DFT (PBE) predicts that tetragonal TeSe2 (space group P43212) ((110) in-plane biaxial strain of +2%, no out-of-plane cell relaxation) has a mean nearest-neighbour distance of 2.614 Å, a shortest center-to-vertex distance in the Te coordination polyhedron of 2.613 Å and a maximum distance from Te to its first-shell neighbors of 2.823 Å.
DFT (PBEsol) predicts that monoclinic Fe3Ni2 (space group C2/m) ((100) in-plane biaxial strain of +2.4%, no out-of-plane cell relaxation) has a mean nearest-neighbour distance of 2.406 Å, a shortest center-to-vertex distance in the Ni coordination polyhedron of 2.378 Å and a maximum distance from Ni to its first-shell neighbors of 2.954 Å.
DFT (PBE) predicts that a sheet of HfZrSe2Te2 has a mean nearest-neighbour distance of 2.758 Å, a distance between the outermost atomic planes of 3.699 Å, a unit-cell parameter a of 3.868 Å, a b lattice parameter of 6.708 Å and a mean distance d_avg of the 6 nearest atoms from the Zr site of 2.778 Å.
DFT (PBEsol) gives tetragonal Ni2AsBr (space group P-4m2) (uniaxial [100] strain of +3.6%, laterally clamped) a mean nearest-neighbour distance of 2.316 Å, a shortest center-to-vertex distance in the Ni coordination polyhedron of 2.268 Å and a maximum distance from Ni to its first-shell neighbors of 2.443 Å.
DFT (PBE) gives Cs2SrPbCl6 (space group P4/mmm) (on the lattice of Cs2BaPbCl6) a mean nearest-neighbour distance of 3.187 Å and a mean distance d_avg of the 6 nearest atoms from the Sr site of 2.952 Å.
r²SCAN+D3(BJ) predicts that rhombohedral Ge2O3H2 (space group R-3) ([11-20], [1-100] shear strain component = +0.75%) has a mean nearest-neighbour distance of 1.611 Å, a shortest center-to-vertex distance in the Ge coordination polyhedron of 1.492 Å and a maximum distance from Ge to its first-shell neighbors of 1.509 Å.
DFT (r2SCAN) gives CsRbPdIBr5 (space group Imm2) (+3% shear strain between [010] and [100]) a mean nearest-neighbour distance of 2.801 Å, a shortest center-to-vertex distance in the Br coordination polyhedron of 2.496 Å and a maximum distance from Br to its first-shell neighbors of 2.530 Å.
DFT (PBEsol) predicts that tetragonal Nb2Cu (space group P4/mmm) (constrained to the Ga2Cu lattice) has a mean nearest-neighbour distance of 2.503 Å and a mean distance d_avg of the 4 nearest atoms from the Nb site of 2.503 Å.
DFT (PBEsol) predicts that orthorhombic ordered W0.5Mo0.5N (space group Pmm2) ([001], [100] shear strain component = +1.5%) has a mean nearest-neighbour distance of 2.158 Å, a shortest center-to-vertex distance in the W coordination polyhedron of 2.146 Å and a maximum distance from W to its first-shell neighbors of 2.185 Å.
DFT (PBE) gives trigonal ordered In0.25Al0.75P (space group P3m1) ((11-20) in-plane biaxial strain of +3%, no out-of-plane cell relaxation) a mean nearest-neighbour distance of 2.458 Å, a shortest center-to-vertex distance in the P coordination polyhedron of 2.438 Å and a maximum distance from P to its first-shell neighbors of 2.646 Å.
DFT (PBEsol) gives an atomically thin sheet of ordered Ge0.5Sn0.5S2 a mean nearest-neighbour distance of 2.446 Å, a distance between the outermost atomic planes of 2.901 Å, a unit-cell parameter a of 3.520 Å, a b lattice parameter of 6.109 Å and a mean distance d_avg of the 3 nearest atoms from the S site of 2.489 Å.
DFT (PBEsol) predicts that hexagonal zirconium(III) nitride (space group P63/mmc) (uniaxial [0001] strain of +1%, laterally clamped) has a mean nearest-neighbour distance of 2.285 Å, a shortest center-to-vertex distance in the N coordination polyhedron of 2.285 Å and a maximum distance from N to its first-shell neighbors of 2.285 Å.
DFT (PBEsol) predicts that PtVSi (space group P63/mmc) (+1.5% biaxial strain in the (0001) plane, other dimensions held) has a mean nearest-neighbour distance of 2.524 Å, a shortest center-to-vertex distance in the Si coordination polyhedron of 2.463 Å and a maximum distance from Si to its first-shell neighbors of 2.796 Å.
DFT (PBEsol) gives an atomically thin sheet of ordered Zr0.5Ti0.5Se2 (biaxially strained in plane by +0.5%) a mean nearest-neighbour distance of 2.578 Å, a distance between the outermost atomic planes of 3.165 Å, a shortest center-to-vertex distance in the Ti coordination polyhedron of 2.562 Å and a maximum distance from Ti to its first-shell neighbors of 2.564 Å.
DFT (PBEsol) predicts that a sheet of ZrTiTe4 (+1.5% biaxial strain in its plane) has a mean nearest-neighbour distance of 2.790 Å, a distance between the outermost atomic planes of 3.566 Å, a shortest center-to-vertex distance in the Te coordination polyhedron of 2.775 Å and a maximum distance from Te to its first-shell neighbors of 2.867 Å.
DFT (PBEsol) gives hexagonal molybdenum monophosphide (uniaxial [0001] strain of +1.6%, laterally clamped) a mean nearest-neighbour distance of 2.456 Å, a shortest center-to-vertex distance in the P coordination polyhedron of 2.456 Å and a maximum distance from P to its first-shell neighbors of 2.456 Å.
DFT (PBEsol) predicts that CeO2 (space group I41/amd) (remark: doubtful) has a mean nearest-neighbour distance of 2.223 Å, a unit-cell parameter a of 4.264 Å and a shortest Ce nearest-neighbor distance of 2.223 Å.
DFT (PBEsol) gives tetragonal ordered HgSe0.8Te0.2 (space group I-4m2) (uniaxial [001] strain of +2%, laterally clamped) a mean nearest-neighbour distance of 2.695 Å, a shortest center-to-vertex distance in the Te coordination polyhedron of 2.807 Å and a maximum distance from Te to its first-shell neighbors of 2.807 Å.
DFT (LDA) predicts that orthorhombic LiPbAlP2 (space group Pmmm) (constrained to the LiPbAlAs2 lattice) has a mean nearest-neighbour distance of 2.596 Å and a mean distance d_avg of the 4 nearest atoms from the P site of 2.571 Å.
DFT (PBE) predicts that rhombohedral NdAuAl4Ge2 (space group R-3m) ((10-10) in-plane biaxial strain of +2%, no out-of-plane cell relaxation) has a mean nearest-neighbour distance of 2.673 Å, a shortest center-to-vertex distance in the Nd coordination polyhedron of 3.113 Å and a maximum distance from Nd to its first-shell neighbors of 3.140 Å.
DFT (PBE) predicts that monoclinic KCuH2Te2 (space group Pm) (constrained to the KNaH2Te2 lattice) has a mean nearest-neighbour distance of 1.918 Å and a mean distance d_avg of the 10 nearest atoms from the Cu site of 3.034 Å.
DFT (PBEsol) predicts that B2 ZrRu ((001) in-plane biaxial strain of +2.4%, no out-of-plane cell relaxation) has a mean nearest-neighbour distance of 2.844 Å, a shortest center-to-vertex distance in the Ru coordination polyhedron of 2.844 Å and a maximum distance from Ru to its first-shell neighbors of 2.844 Å.
DFT (r2SCAN) gives hexagonal platinum monoboride (space group P63/mmc) (constrained to the LiB lattice) a mean nearest-neighbour distance of 1.934 Å and a mean distance d_avg of the 3 nearest atoms from the Pt site of 2.319 Å.
DFT (PBEsol) gives trigonal LuInGa2O6 (space group P-3m1) (constrained to the ScInGa2O6 lattice) a mean nearest-neighbour distance of 1.973 Å.
rev-vdW-DF2 gives hexagonal NbMoS2Se2 (space group P-6m2) ((0001) in-plane biaxial strain of +3%, no out-of-plane cell relaxation) a mean nearest-neighbour distance of 2.531 Å, a shortest center-to-vertex distance in the Nb coordination polyhedron of 2.500 Å and a maximum distance from Nb to its first-shell neighbors of 2.500 Å.
DFT (PBE) predicts that a sheet of WMoS4 (on the lattice of WMoSe4) has a mean nearest-neighbour distance of 2.443 Å, a distance between the outermost atomic planes of 3.051 Å and a mean distance d_avg of the 3 nearest atoms from the S site of 2.449 Å.
DFT (PBEsol) predicts that rhombohedral ZrSiC2 (space group R3m) ((0001) in-plane biaxial strain of +3.6%, no out-of-plane cell relaxation) has a mean nearest-neighbour distance of 2.006 Å, a shortest center-to-vertex distance in the C coordination polyhedron of 1.912 Å and a maximum distance from C to its first-shell neighbors of 2.149 Å.
DFT (PBE) predicts that a sheet of WSeS (+1.5% uniaxial strain along a shortest lattice vector) has a mean nearest-neighbour distance of 2.461 Å, a distance between the outermost atomic planes of 3.453 Å, a shortest center-to-vertex distance in the W coordination polyhedron of 2.412 Å, a maximum distance from W to its first-shell neighbors of 2.570 Å and a transverse in-plane strain ε_trans of -0.294 %.
DFT (PBEsol) predicts that rhombohedral Ag3PO3 (space group R3c) (constrained to the Ag3AsO3 lattice) has a mean nearest-neighbour distance of 1.928 Å and a mean distance d_avg of the 3 nearest atoms from the P site of 1.574 Å.
DFT (PBE) predicts that orthorhombic hafnium germanate (space group Cmmm) (constrained to the HfSnO4 lattice) has a mean nearest-neighbour distance of 2.059 Å and a mean distance d_avg of the 6 nearest atoms from the Ge site of 2.048 Å.
DFT (PBEsol) predicts that rhombohedral cadmium germanium diphosphide (space group R3m) ((0001) in-plane biaxial strain of +3%, no out-of-plane cell relaxation) has a mean nearest-neighbour distance of 2.401 Å, a shortest center-to-vertex distance in the Ge coordination polyhedron of 2.278 Å and a maximum distance from Ge to its first-shell neighbors of 2.544 Å.
DFT (PBEsol) gives an atomically thin sheet of SnWS2Se2 a mean nearest-neighbour distance of 2.468 Å, a distance between the outermost atomic planes of 3.102 Å, a unit-cell parameter a of 3.500 Å, a b lattice parameter of 6.625 Å and a mean distance d_avg of the 6 nearest atoms from the W site of 2.491 Å.